Fe2CoNi (P4/mmm), (110) surface, 6.0 Å film by BLYP → DOS near EF (about ±0.2 eV) 0.918 states/eV per atom, spin polarisation of the electronic states near the Fermi level -71.17 %, max. atomic spin moment ms 2.870 Bohr magnetons
YTh3(1 1 1) (Pm-3m), 11.5 Å thin film by r²SCAN+D3(BJ) → DOS near EF (about ±0.2 eV) 1.214 states/eV per atom
fcc In(1 1 0), 6.8 Å thin film by GGA-PBE (remark: doubtful) → DOS near EF (about ±0.2 eV) 0.626 states/eV per atom
HfN(10-10) (P63/mmc), 8.1 Å thin film by PW91 → DOS near EF (about ±0.2 eV) 0.332 states/eV per atom